Computed values

Within PBE+D3, Zn<sub>Al</sub> (site 2 of 2) in orthorhombic Al<sub>2</sub>InN<sub>3</sub> [Cmc2<sub>1</sub>, No. 36] (on 1 of 8 sublattice sites) (remark: doubtful: the moment doesn't fit the electron count, so bands are partly filled on this k-mesh) is found to have a total spin magnetic moment of the cell of 0.671 μ_B and a largest on-site spin moment of 0.144 μ_B. Within vdW-DF-cx, Bi<sub>Ca</sub> in rocksalt CaSe [Fm-3m, No. 225] (on 1 of 16 sublattice sites) (remark: doubtful: the moment doesn't fit the electron count, so bands are partly filled on this k-mesh) is found to have a total spin magnetic moment of the cell of 0.721 μ_B and a largest on-site spin moment of 0.224 μ_B. Neutral Vac<sub>Ge</sub> (site 2 of 2) in tetragonal YGe<sub>2</sub>NbO<sub>8</sub> [I-4, No. 82] (supercell of 24 atoms) was studied in vdW-DF-cx, where its total spin magnetic moment of the cell equals 4 μ_B and its largest on-site spin moment equals 0.636 μ_B. Within RPBE, a neutral As vacancy in CuAu-ordered InAlAs2 [P-4m2] (32-atom cell) (remark: doubtful: the moment doesn't fit the electron count, so bands are partly filled on this k-mesh) is found to have a total spin magnetic moment of the cell of 0.588 μ_B and a largest on-site spin moment of 0.145 μ_B. Neutral F<sub>i</sub> in rutile SnO<sub>2</sub> [P4<sub>2</sub>/mnm, No. 136] (supercell of 24 atoms) was studied in PBEsol, where its total spin magnetic moment of the cell equals 1 μ_B and its largest on-site spin moment equals 0.335 μ_B. Ga<sub>Mg</sub> in trigonal ordered Mg<sub>0.5</sub>Zn<sub>0.5</sub>Se [P3m1, No. 156] (doped with 11.1% gallium) was studied in HSE06 (remark: doubtful), where its total spin magnetic moment of the cell equals 1 μ_B. Within vdW-DF-cx, Pb<sub>Al</sub> (site 2 of 3) in rhombohedral ordered Al<sub>1.5</sub>Ga<sub>0.5</sub>O<sub>3</sub> [R3, No. 146] (on 1 of 12 sublattice sites) is found to have a total spin magnetic moment of the cell of 0.937 μ_B and a largest on-site spin moment of 0.249 μ_B. P<sub>S</sub> (site 2 of 2) in trigonal Cd<sub>8</sub>S<sub>4</sub>Te<sub>3</sub>Se [P3m1, No. 156] (doped with 25% phosphorus) was studied in RPBE (remark: doubtful), where its total spin magnetic moment of the cell equals 0.019 μ_B and its largest on-site spin moment equals 0.003 μ_B. Te<sub>I</sub> in orthorhombic SbSeI [Pnma, No. 62] (on 1 of 8 sublattice sites) was studied in r2SCAN, where its total spin magnetic moment of the cell equals 1 μ_B and its largest on-site spin moment equals 0.393 μ_B. Mn<sub>Cu</sub> in stannite-type ZnCu<sub>2</sub>GeTe<sub>4</sub> (on 1 of 8 sublattice sites) was studied in r2SCAN (remark: doubtful: the moment doesn't fit the electron count, so bands are partly filled on this k-mesh), where its total spin magnetic moment of the cell equals 4.381 μ_B and its largest on-site spin moment equals 4.261 μ_B. Within PBE, N<sub>S</sub> (site 4 of 4) in trigonal MoSTe [P3m1, No. 156] (doped with 25% nitrogen) (remark: doubtful) is found to have a total spin magnetic moment of the cell of 0.271 μ_B and a largest on-site spin moment of 0.084 μ_B. Within r2SCAN, P<sub>S</sub> (next to 2 Sn and 1 Zr) in monoclinic SnZrS<sub>4</sub> [P2/m, No. 10] (doped with 6.25% phosphorus) is found to have a total spin magnetic moment of the cell of 1 μ_B and a largest on-site spin moment of 0.320 μ_B. Cu substituting for Ca (6-fold site) in Ca2AsCl [P3m1] (under +1.5% of biaxial strain in the (0001) plane (on the ordered crystal's own axes), 1 in 18) was studied in LDA+U (remark: doubtful), where its total spin magnetic moment of the cell equals 0.991 μ_B. Vanadium incorporated on the Ti sublattice in cubic TiKRbCl<sub>6</sub> [F-43m, No. 216] (on 1 of 4 sublattice sites) was studied in r2SCAN, where its total spin magnetic moment of the cell equals 1 μ_B and its largest on-site spin moment equals 1.063 μ_B. Within r2SCAN, Ag<sub>Zn</sub> (site 2 of 3) in monoclinic ordered Cd<sub>0.25</sub>Zn<sub>0.75</sub>O [Pm, No. 6] (at a (001) biaxial strain of -1.5% (ordered structure's axes), site fraction 1/12) is found to have a total spin magnetic moment of the cell of 1 μ_B and a largest on-site spin moment of 0.305 μ_B. Neutral Y<sub>Ta</sub> in M'-type TaYO<sub>4</sub> (supercell of 24 atoms) was studied in PBEsol (remark: doubtful), where its total spin magnetic moment of the cell equals 2 μ_B. Within r²SCAN+D3(BJ), neutral Vac<sub>Ga</sub> (site 1 of 8) in a sheet of ordered GaSe<sub>0.625</sub>S<sub>0.375</sub> (supercell of 32 atoms) (remark: doubtful) is found to have a total spin magnetic moment of the cell of 0.333 μ_B and a largest on-site spin moment of 0.070 μ_B. Within PBE+D3(BJ), a neutral Se vacancy in TiSnS3Se [P3m1] (24-atom cell) (remark: doubtful: the moment doesn't fit the electron count, so bands are partly filled on this k-mesh) is found to have a total spin magnetic moment of the cell of 1.89 μ_B and a largest on-site spin moment of 0.493 μ_B. P<sub>Te</sub> (site 1 of 2) in trigonal Cd<sub>6</sub>S<sub>3</sub>SeTe<sub>2</sub> [P3m1, No. 156] (on 1 of 6 sublattice sites) was studied in PBE (remark: doubtful), where its total spin magnetic moment of the cell equals 0.261 μ_B and its largest on-site spin moment equals 0.038 μ_B. Fe<sub>Ti</sub> in rhombohedral TiBaO<sub>3</sub> (on 1 of 7 sublattice sites) was studied in PBE (remark: doubtful), where its total spin magnetic moment of the cell equals 3.998 μ_B and its largest on-site spin moment equals 3.106 μ_B. Within MS2, Al substituting for Si (site 2 of 2) in GeSi5N8 [I-4] (20% Al) is found to have a total spin magnetic moment of the cell of 1 μ_B and a largest on-site spin moment of 0.109 μ_B. Within r²SCAN+D3(BJ), Cl<sub>Se</sub> in hexagonal MoSSe [P-6m2, No. 187] (on 1 of 8 sublattice sites) (remark: doubtful) is found to have a total spin magnetic moment of the cell of 0.127 μ_B and a largest on-site spin moment of 0.038 μ_B. Sb<sub>Se</sub> (site 2 of 2) in monoclinic MnMg<sub>2</sub>Se<sub>3</sub> [C2/m, No. 12] (on 1 of 18 sublattice sites) was studied in RPBE (remark: doubtful), where its total spin magnetic moment of the cell equals 0.002 μ_B and its largest on-site spin moment equals 4.344 μ_B. Ta<sub>W</sub> in 2H-WSe<sub>2</sub> [P6<sub>3</sub>/mmc, No. 194] (biaxial ε<sub>∥</sub> = +0.8% on (0001), 25% Ta) was studied in PBE+D3(BJ) (remark: doubtful), where its total spin magnetic moment of the cell equals 0.227 μ_B and its largest on-site spin moment equals 0.112 μ_B. Within optB86b-vdW, neutral Mn<sub>i</sub> in rhombohedral ZrMnO<sub>3</sub> [R-3, No. 148] (supercell of 40 atoms) is found to have a total spin magnetic moment of the cell of 3 μ_B and a largest on-site spin moment of 4.350 μ_B. Eu<sub>Ga</sub> in zincblende GaN [F-43m, No. 216] (on 1 of 16 sublattice sites) was studied in PBE (remark: doubtful), where its total spin magnetic moment of the cell equals 6 μ_B. Ga<sub>Ge</sub> in tetragonal ordered Ge<sub>0.5</sub>Si<sub>0.5</sub>C [P-4m2, No. 115] (on 1 of 8 sublattice sites) was studied in PBEsol (remark: doubtful), where its total spin magnetic moment of the cell equals 0.252 μ_B and its largest on-site spin moment equals 0.015 μ_B. Neutral Zn<sub>Se</sub> in zincblende ZnSe (supercell of 32 atoms) was studied in PBE+D3(BJ) (remark: doubtful: a missing or small moment may come from starting with too little spin, or none), where its total spin magnetic moment of the cell equals 0.000 μ_B and its largest on-site spin moment equals 0.000 μ_B. P<sub>Se</sub> (site 1 of 2) in trigonal Ga<sub>3</sub>InSe<sub>2</sub>S<sub>2</sub> [P3m1, No. 156] (on 1 of 8 sublattice sites) was studied in PBE+D3(BJ) (remark: doubtful: the moment doesn't fit the electron count, so bands are partly filled on this k-mesh), where its total spin magnetic moment of the cell equals 0.556 μ_B and its largest on-site spin moment equals 0.057 μ_B. Ti substituting for Ga in InGaS3 [Cm] (25% Ti) was studied in r2SCAN, where its total spin magnetic moment of the cell equals 1 μ_B and its largest on-site spin moment equals 0.692 μ_B. Within PBEsol, F<sub>O</sub> (site 2 of 6) in orthorhombic ordered Hf<sub>0.75</sub>Zr<sub>0.25</sub>O<sub>2</sub> [Amm2, No. 38] (on 1 of 16 sublattice sites) is found to have a total spin magnetic moment of the cell of 0.999 μ_B and a largest on-site spin moment of 0.282 μ_B. A neutral Sn vacancy (site 1 of 2) in Sn3N4 [P31c] (28-atom cell) was studied in PBEsol (remark: doubtful), where its total spin magnetic moment of the cell equals 4 μ_B.